DFT results

According to r²SCANh, BaPbSrCaTe4 [#10] has an energy of mixing from Ba2SrCaTe4 and Pb2SrCaTe4 in the P2/m structure of 22.03 meV/atom.